Task: estimate the r²SCAN+rVV10 result for perovskite PbTiO3 with 2 Zr for Ti in 8 formula units (one quasi-random cell, stress-free, space group P4mm) (remark: not checked against measurements; functionals give different forms of the perovskite cell).
Answer: ⟨Pb–X⟩ bond length 2.626 Å, min. Pb bond length 2.491 Å, effective number of neighbours coordinating lead 7.5, greatest distance of any Pb atom from its ideal site 0.55 Å, ⟨Zr–X⟩ bond length 2.071 Å and min. Zr bond length 1.973 Å